HSE predicts that Sc2ZrTiAg8 (space group I4/mmm) has a net moment of 0.10 μB/atom.